{"formula": "orthorhombic Sc2RhCuGa4", "sg": "Amm2", "xc": "r2SCAN meta-GGA", "ε2 at 3 eV excluding the intraband (Drude) term": 15, "ε2 at 5 eV excluding the intraband (Drude) term": 9.5}
{"formula": "tetragonal Y2RhIrB2N2", "sg": "P-4m2", "xc": "r2SCAN meta-GGA", "ε2 at 3 eV excluding the intraband (Drude) term": 9.1, "ε2 at 5 eV excluding the intraband (Drude) term": 7.1}
{"formula": "tetragonal Y2NiRhB2N2", "sg": "P-4m2", "xc": "r2SCAN meta-GGA", "ε2 at 3 eV excluding the intraband (Drude) term": 9.7, "ε2 at 5 eV excluding the intraband (Drude) term": 5.8}
{"formula": "hexagonal HoCo3Cu2", "sg": "P6/mmm", "xc": "r2SCAN meta-GGA", "ε2 at 0.5 eV excluding the intraband (Drude) term": 52, "ε2 at 0.75 eV excluding the intraband (Drude) term": 48, "ε2 at 1 eV excluding the intraband (Drude) term": 47, "ε2 at 1.25 eV excluding the intraband (Drude) term": 33, "ε2 at 1.5 eV excluding the intraband (Drude) term": 25, "ε2 at 2 eV excluding the intraband (Drude) term": 25}
{"formula": "rhombohedral Y3Rh4Sn", "sg": "R-3m", "xc": "r2SCAN meta-GGA", "ε2 at 3 eV excluding the intraband (Drude) term": 11, "ε2 at 5 eV excluding the intraband (Drude) term": 12}
{"formula": "orthorhombic CaRu2GeN", "sg": "Cmcm", "xc": "r2SCAN meta-GGA", "ε2 at 3 eV excluding the intraband (Drude) term": 15, "ε2 at 5 eV excluding the intraband (Drude) term": 5.5}
{"formula": "orthorhombic La2IrZn5", "sg": "Cmcm", "xc": "r2SCAN meta-GGA", "ε2 at 0.5 eV excluding the intraband (Drude) term": 110, "ε2 at 0.75 eV excluding the intraband (Drude) term": 74, "ε2 at 1 eV excluding the intraband (Drude) term": 59, "ε2 at 1.25 eV excluding the intraband (Drude) term": 41, "ε2 at 1.5 eV excluding the intraband (Drude) term": 25, "ε2 at 2 eV excluding the intraband (Drude) term": 17}
{"formula": "tetragonal Zr8In", "sg": "I4/mmm", "xc": "r2SCAN meta-GGA", "ε2 at 3 eV excluding the intraband (Drude) term": 16, "ε2 at 5 eV excluding the intraband (Drude) term": 7.1}
{"formula": "VW4Mo4", "sg": "Fmmm", "xc": "r2SCAN meta-GGA", "ε2 at 0.5 eV excluding the intraband (Drude) term": 24, "ε2 at 0.75 eV excluding the intraband (Drude) term": 22, "ε2 at 1 eV excluding the intraband (Drude) term": 28, "ε2 at 1.25 eV excluding the intraband (Drude) term": 29, "ε2 at 1.5 eV excluding the intraband (Drude) term": 31, "ε2 at 2 eV excluding the intraband (Drude) term": 25}
{"formula": "tetragonal Er5Au2Bi", "sg": "I4/mcm", "xc": "r2SCAN meta-GGA", "ε2 at 3 eV excluding the intraband (Drude) term": 8.7, "ε2 at 5 eV excluding the intraband (Drude) term": 7.1}
{"formula": "tetragonal LiSrPdP2", "sg": "I-4m2", "xc": "r2SCAN meta-GGA", "ε2 at 0.5 eV excluding the intraband (Drude) term": 6.1, "ε2 at 0.75 eV excluding the intraband (Drude) term": 7.6, "ε2 at 1 eV excluding the intraband (Drude) term": 5.6, "ε2 at 1.25 eV excluding the intraband (Drude) term": 4.7, "ε2 at 1.5 eV excluding the intraband (Drude) term": 5.2, "ε2 at 2 eV excluding the intraband (Drude) term": 8.4}
{"formula": "tetragonal Y2ScIr2", "sg": "P4/mbm", "xc": "r2SCAN meta-GGA", "ε2 at 0.5 eV excluding the intraband (Drude) term": 43, "ε2 at 0.75 eV excluding the intraband (Drude) term": 56, "ε2 at 1 eV excluding the intraband (Drude) term": 41, "ε2 at 1.25 eV excluding the intraband (Drude) term": 33, "ε2 at 1.5 eV excluding the intraband (Drude) term": 32, "ε2 at 2 eV excluding the intraband (Drude) term": 21}
{"formula": "monoclinic Ba6O3NF2", "sg": "C2/m", "xc": "r2SCAN meta-GGA", "ε2 at 3 eV excluding the intraband (Drude) term": 1.1, "ε2 at 5 eV excluding the intraband (Drude) term": 1.8}
{"formula": "Sr2Au2Zn3", "sg": "C2/m", "xc": "r2SCAN meta-GGA", "ε2 at 0.5 eV excluding the intraband (Drude) term": 54, "ε2 at 0.75 eV excluding the intraband (Drude) term": 51, "ε2 at 1 eV excluding the intraband (Drude) term": 42, "ε2 at 1.25 eV excluding the intraband (Drude) term": 31, "ε2 at 1.5 eV excluding the intraband (Drude) term": 20, "ε2 at 2 eV excluding the intraband (Drude) term": 14}
{"formula": "monoclinic Sc5SbTe5", "sg": "C2/m", "xc": "r2SCAN+rVV10", "ε2 at 0.5 eV excluding the intraband (Drude) term": 15, "ε2 at 0.75 eV excluding the intraband (Drude) term": 7.0, "ε2 at 1 eV excluding the intraband (Drude) term": 3.5, "ε2 at 1.25 eV excluding the intraband (Drude) term": 4.1, "ε2 at 1.5 eV excluding the intraband (Drude) term": 4.8, "ε2 at 2 eV excluding the intraband (Drude) term": 7.1}
{"formula": "cubic TiTaVIr", "sg": "F-43m", "xc": "r2SCAN meta-GGA", "ε2 at 3 eV excluding the intraband (Drude) term": 20, "ε2 at 5 eV excluding the intraband (Drude) term": 14}